Zr4RuOs3Fe4Sn4 [P-43m] by r2SCAN+rVV10 → V/N 15.8 Å3/atom